Sr8BiSb2AsBr4 (Pm, monoclinic) by vdW-DF-cx → hole eff. mass (directional harmonic avg.) 0.519 m_0
In2Ga3P4As (Cm) by r2SCAN+SOC → hole eff. mass (directional harmonic avg.) 0.193 m_0
ordered PbS0.75Se0.25 (P21/m, monoclinic) by MS2 (remark: doubtful) → hole eff. mass (directional harmonic avg.) 0.137 m_0
Ca2MgS3 (Immm, orthorhombic) by rMS-RPBEl → hole eff. mass (directional harmonic avg.) 0.555 m_0
scheelite-type SrMoO4 by rVV10+U → hole eff. mass (directional harmonic avg.) 2.521 m_0
Pb5SSe2Te2 (I4mm) by DFT (PBEsol) → hole eff. mass (directional harmonic avg.) 0.159 m_0
CaTlI3 (P21/m, monoclinic), 2D slab, 4 layers by vdW-DF-cx → hole eff. mass (directional harmonic avg.) 1.671 m_0
SiBiTe3 (P-31m, trigonal) by rVV10 → hole eff. mass (directional harmonic avg.) 0.274 m_0, GH 12.19 GPa, E_VRH 31.44 GPa, stiffness matrix element C11 57.18 GPa, stiffness matrix element C12 20.19 GPa
InTe (R-3m, rhombohedral), 2D slab, 3 layers by r2SCAN+D3(BJ) → hole eff. mass (directional harmonic avg.) 2.356 m_0
Pb10Mg2Te3Se6S3 (I4/mmm, tetragonal) by r2SCAN meta-GGA → hole eff. mass (directional harmonic avg.) 0.126 m_0
SrH2S2 (P-3m1, trigonal), 2D slab, 2 layers by rVV10 → hole eff. mass (directional harmonic avg.) 0.777 m_0
PbSn3Se4 (Pm, monoclinic) by GLLB-SC → hole eff. mass (directional harmonic avg.) 0.158 m_0